Calculated properties

Formula & Case & Theory & Mean Zr-O bond length [Å] & Mean Zr-N bond length [Å] & Mean bridged Zr-Zr distance [Å] & Shortest intermolecular N-H contact [Å] & Shortest intermolecular C-H contact [Å] & Shortest intermolecular H-H contact [Å] \\
\hline
solid Zr2(C7H17N2O)2(OiPr)6 (C7H17N2O has SMILES CN(C)CC([O-])CN(C)C) & type: molecular crystal, space group: C2/c, Z (primitive): 4, model: ordered (actual crystal disordered) & rev-vdW-DF2 & 2.114 & 2.530 & 3.298 & 2.46 & 2.70 & 2.21 \\